Computed values

r2SCAN gives one added water molecule (whole or as two hydroxyls) in amorphous Ga-Zn oxide (Ga:Zn = 1:1) (at a site beside a void where it rests at charge 0 as two hydroxyls, with O bonded to Ga at 2.01 Å, Zn at 2.10 Å, Ga at 2.14 Å, and O bonded to Ga at 2.01 Å, Zn at 2.04 Å, Fermi level at the conduction band minimum, against water vapour) (remark: a learned potential made the glass; not checked against measurements, and a related check on crystals missed; without dispersion; one site in one model) a formation energy at charge 0 of -0.59 eV.
rev-vdW-DF2 predicts that Ti(cyclo[CCHCHCHCH])(CH3)2Cp adsorbed on Si-terminated C49-TiSi2(021) (axes a < c < b) (remark: this method missed its lab check) has a formation energy E_f with respect to solid titanium and gaseous CH₄ and H₂ of 10.49 eV.
HISS predicts that the O-site N dopant in amorphous InGaZnO (In/Ga/Zn = 1/3/2) (at an O site originally bonded to Ga at 1.84 Å, Zn at 1.89 Å, In at 2.16 Å, Fermi level at the conduction band minimum, against ½N2 and ½O2) (remark: a learned potential made the glass; not checked against measurements, and a related check on crystals missed; one site in one model; may include the glass's own relaxation) has a formation energy at charge +1 of 6.69 eV and a formation energy at charge -1 of 3.58 eV.
optB88-vdW//rev-vdW-DF2 predicts that SiF(CH3)2 adsorbed on Mo(110) (remark: the same calculation in rev-vdW-DF2 missed its lab check) has a formation energy relative to CH₄(g), SiH₄(g), HF(g) and H₂(g) of -2.06 eV.
RPBE//rev-vdW-DF2 predicts that Mo(OH)Cl4 adsorbed on Si-terminated Mo3Si(110) (remark: the same calculation in rev-vdW-DF2 missed its lab check) has an E_f (vs. Mo(s), HCl(g), H₂O(g), H₂(g)) of -2.50 eV.
HISS gives an H atom in an interstitial position near the boundary between orthorhombic Hf₀.₅Zr₀.₅O₂(100) and amorphous SiO₂ (2.7 Å into the amorphous SiO2 from interface 2, bonded to 1 O at charge +1, bonded to 1 Si + 1 Zr at charge -1, Fermi level at the VBM of orthorhombic Hf0.5Zr0.5O2, against H2 molecules) (remark: one site in one model; its depth differs with its charge; not checked against measurements) a formation energy of the defect with charge q = -1 of 5.28 eV.
RPBE//rev-vdW-DF2 predicts that Mo(HN(CH3)2)(N(CH3)2)N adsorbed on Mo/N-terminated β-Mo2N(001) (remark: the same calculation in rev-vdW-DF2 missed its lab check) has an E_f (vs. Mo(s), CH₄(g), NH₃(g), H₂(g)) of 4.73 eV.
HISS gives interstitial O in amorphous In-Ga-Zn oxide (In:Ga:Zn = 2:1:1) (at a site where it rests at charge 0 as a peroxide ion, with O bonded to In at 2.25 Å, In at 2.30 Å, In at 2.63 Å, and O bonded to In at 2.18 Å, In at 2.29 Å, In at 2.30 Å, Fermi level at the conduction band minimum, against ½O2) (remark: a learned potential made the glass; not checked against measurements, and a related check on crystals missed; a single hole may be bound too weakly; one site in one model; includes a lasting rearrangement of the glass) a formation energy at charge -1 of 0.36 eV.
DD-PBE0 predicts that an O-O dimer formed by self-trapped holes (peroxide, defect charge +2) in an amorphous oxide with cation ratio In:Ga:Zn = 2:1:2 (on atoms within a few Å of an O site at the top of the valence band, originally bonded to In at 2.06 Å, In at 2.08 Å, Zn at 2.09 Å, Zn at 2.20 Å, Fermi level at the conduction band minimum, against the perfect film) (remark: a learned potential made the glass; not checked against measurements, and a related check on crystals missed; one site in one model) has a formation energy at charge +2 of 4.01 eV.
optB88-vdW//rev-vdW-DF2 gives Al(CH₂CHCH₂) adsorbed on the Al/Rh-terminated RhAl(110) surface (remark: the same calculation in rev-vdW-DF2 missed its lab check) a formation energy E_f with respect to solid aluminum and gaseous CH₄ and H₂ of 1.50 eV.
rev-vdW-DF2 gives CHCHCHC adsorbed on O-precovered Ru(0001) with 11.8 O atoms per nm² (1.02 nm² cell) (remark: this method missed its lab check on clean surfaces) a formation energy referenced to gas-phase CH₄ and H₂ of 5.41 eV and an E_ads − E_ads(clean surface), positive if weaker of 2.40 eV.
rev-vdW-DF2 predicts that Rh(CH2CHCH2)2(CH2CCH2) adsorbed on Si-terminated MnP-type RhSi(011) (axes b < a < c) (remark: this method missed its lab check) has a formation energy E_f with respect to solid rhodium and gaseous CH₄ and H₂ of 8.21 eV.
HISS predicts that substitutional F on the O site in amorphous Ga-Zn-O (Ga:Zn = 5:1) (at an O site originally bonded to Ga at 1.83 Å, Ga at 1.86 Å, Ga at 1.93 Å, Fermi level at the conduction band minimum, against ½F2 and ½O2) (remark: a learned potential made the glass; not checked against measurements; one site in one model; the ion has left its site, so it's more like an interstitial near a neutral vacancy) has a formation energy at charge -1 of 0.68 eV.
rev-vdW-DF2 predicts that CH3CHCHC adsorbed on Al/Ir-terminated IrAl(110) (remark: this method missed its lab check) has a formation energy referenced to gas-phase CH₄ and H₂ of 3.93 eV.
r2SCAN+rVV10//rev-vdW-DF2 predicts that AlBr(N(CH₃)₂)3 adsorbed on the Al termination of γ-TiAl(110) (remark: the same calculation in rev-vdW-DF2 missed its lab check; the slab's lower magnetic state isn't used) has a formation energy relative to Al(s), HBr(g), CH₄(g), NH₃(g) and H₂(g) of 1.33 eV.
HSE06 predicts that O at an interstitial site in a-In₂O₃ (at a site where it rests at charge 0 as a peroxide ion, with O bonded to In at 2.16 Å, In at 2.22 Å, and O bonded to In at 2.11 Å, In at 2.33 Å, In at 2.53 Å, Fermi level at the conduction band minimum, against ½O2) (remark: a learned potential made the glass; not checked against measurements, and a related check on crystals missed; one site in one model) has a formation energy at charge 0 of 0.83 eV and a formation energy at charge -2 of 0.26 eV.
rev-vdW-DF2 gives CH₂C on (110)-oriented tetragonal MoSi₂ with a mixed Mo/Si terminating layer (remark: this method missed its lab check) a formation energy referenced to gas-phase CH₄ and H₂ of 1.50 eV.
RPBE//rev-vdW-DF2 gives the Zn(C₂H₅)/Ni(111) adsorption system (remark: the same calculation in rev-vdW-DF2 missed its lab check) a formation energy E_f with respect to solid zinc and gaseous CH₄ and H₂ of 1.02 eV.
DD-PBE0 predicts that a-In-Ga-Zn-O (In:Ga:Zn = 5:1:6) containing an H_i defect (mean over sites, Fermi level at the conduction band minimum, against ½H2) (remark: a learned potential made the glass; not checked against measurements; some of its traps are shallow in r2SCAN, and may ionise in a larger cell) has a formation energy at charge -1 of 0.36 eV.
r2SCAN predicts that O interstitial in amorphous In-Ga-O (In:Ga = 1:5) (at a site where it rests at charge 0 as a peroxide ion, with O bonded to Ga at 1.94 Å, Ga at 1.95 Å, and O bonded to Ga at 1.94 Å, Fermi level at the conduction band minimum, against ½O2) (remark: a learned potential made the glass; not checked against measurements, and a related check on crystals missed; one site in one model) has a formation energy at charge 0 of 0.93 eV.
HISS predicts that an O-O dimer formed by self-trapped holes (peroxide, defect charge +2) in a-InGaZnO₄ prepared at a cooling rate of 3 K/ps (on atoms within a few Å of an O site at the top of the valence band, originally bonded to Zn at 1.86 Å, In at 2.03 Å, In at 2.10 Å, Fermi level at the conduction band minimum, against the perfect film) (remark: a learned potential made the glass; not checked against measurements, and a related check on crystals missed; one site in one model) has a formation energy at charge +2 of 3.82 eV.
optB88-vdW//rev-vdW-DF2 predicts that c-CH₂CH₂CH₂CH₂CH₂CH₂CH₂CH/Rh(211) (remark: the same calculation in rev-vdW-DF2 missed its lab check) has a formation energy referenced to gas-phase CH₄ and H₂ of 4.78 eV.
RPBE//rev-vdW-DF2 predicts that Ni(CH3CH(CH2)CH3)Cl adsorbed on Al/Ni-terminated NiAl(110) (remark: the same calculation in rev-vdW-DF2 missed its lab check) has an E_f (vs. Ni(s), CH₄(g), HCl(g), H₂(g)) of 3.12 eV.
optB88-vdW//rev-vdW-DF2 predicts that RuO3(OH) adsorbed on Ru/Si-terminated CsCl-type RuSi(110) (remark: the same calculation in rev-vdW-DF2 missed its lab check) has a formation energy E_f with respect to solid ruthenium and gaseous H₂O and H₂ of 0.20 eV.
HISS predicts that H interstitial near the nitrided SiO₂/4H-SiC interface on the polar faces (3.5 Å into the amorphous SiO2 from interface 1, the Si face, (0001), of 4H-SiC against nitrided SiO2, bonded to 1 O at charge +1, bonded to 1 Si at charge -1, Fermi level at the VBM of 4H-SiC, against H2 molecules) (remark: one site in one model; its depth differs with its charge; not checked against measurements) has a formation energy of the defect with charge q = +1 of -1.02 eV.
optB88-vdW//rev-vdW-DF2 gives Sc(Me-amd) adsorbed on Al/Sc-terminated Al3Sc(111) (Me-amd: N,N'-dimethylacetamidinate) (remark: the same calculation in rev-vdW-DF2 missed its lab check) an E_f (vs. Sc(s), CH₄(g), NH₃(g), H₂(g)) of 1.99 eV.
RPBE//rev-vdW-DF2 predicts that P2 adsorbed on Al-terminated Al3Ti(110) (remark: the same calculation in rev-vdW-DF2 missed its lab check) has a formation energy referenced to gas-phase PH₃ and H₂ of -1.44 eV.
r2SCAN+rVV10//rev-vdW-DF2 predicts that Hf(HN(CH3)2)Cp(NH) adsorbed on Hf/N-terminated HfN(100) (remark: the same calculation in rev-vdW-DF2 missed its lab check; the program warned about an electronic state) has an E_f (vs. Hf(s), CH₄(g), NH₃(g), H₂(g)) of 4.88 eV.
HISS predicts that the O-site Cl dopant in amorphous InGaZnO (In/Ga/Zn = 2/2/1) (at an O site originally bonded to In at 2.04 Å, In at 2.06 Å, In at 2.07 Å, Fermi level at the conduction band minimum, against ½Cl2 and ½O2) (remark: a learned potential made the glass; not checked against measurements; one site in one model) has a formation energy at charge +1 of 3.26 eV and a formation energy at charge -1 of 3.78 eV.
r2SCAN+rVV10//rev-vdW-DF2 predicts that Al(Me-amd)(CH3) adsorbed on Al-terminated RuAl(100) (Me-amd: N,N'-dimethylacetamidinate) (remark: the same calculation in rev-vdW-DF2 missed its lab check) has an E_f (vs. Al(s), CH₄(g), NH₃(g), H₂(g)) of 3.60 eV.
RPBE//rev-vdW-DF2 gives Ta((CH3)3CN)(NH2) adsorbed on N-terminated ε-TaN(10-11) (remark: the same calculation in rev-vdW-DF2 missed its lab check) an E_f (vs. Ta(s), CH₄(g), NH₃(g), H₂(g)) of 1.94 eV.
r2SCAN+rVV10//rev-vdW-DF2 predicts that SiIN(C(CH₃)(NCH₃))(CH₃) adsorbed on Si-terminated CoSi₂(111) (remark: the same calculation in rev-vdW-DF2 missed its lab check) has a formation energy referenced to gas-phase CH₄, NH₃, SiH₄, HI and H₂ of 1.55 eV.